Calculated properties

- short-circuited W(110)/Pca2_1-Hf0.5Zr0.5O2(001)/W(110) heterostructure, 8 cation planes, ordered cation sublattice, film's in-plane lattice imposed on bcc W, abrupt monodomain model, top interface with La on all outermost cation sites and a deficit of 1/2 O per such site, P (from cubic fluorite) pointing toward the bottom interface: PBEsol on r2SCAN+rVV10 geometries (remark: not checked against measurements) shift in the top-electrode electron injection barrier, referenced to the stoichiometric interface 0.69 eV
- a shorted capacitor of polar (Pca21) Hf0.5Zr0.5O2 (001) between Ti-ended TiN(111) electrodes, 8 cation planes thick, ordered alloy, rock-salt TiN strained to fit the film, abrupt single-domain model, polarization counted from cubic fluorite, with 1/6 O removed for each outermost cation at its top interface, polarized toward the top interface: LDA on r2SCAN+rVV10 geometries (remark: not checked against measurements; a band edge is near the Fermi level in r2SCAN+rVV10, so carriers may spill into the film; electrons in the film probably pin an interface's barrier; the reference film became distorted at an interface) shift in the top-electrode electron injection barrier, referenced to the stoichiometric interface -0.02 eV
- shorted FeCAP made of (001)-oriented Pca21 Hf0.5Zr0.5O2 and (111)-oriented, tantalum-terminated TaN electrodes, 8 cation planes thick, ordered alloy, rock-salt TaN strained to fit the film, abrupt single-domain model, polarization counted from cubic fluorite, with 1/2 O removed and 1/2 F added for each outermost cation at its top interface, polarized toward the top interface: LDA on r2SCAN+rVV10 geometries (remark: not checked against measurements; an electrode reconstructed; an electrode reconstructed in the reference capacitor) shift in the top-electrode electron injection barrier, referenced to the stoichiometric interface -0.27 eV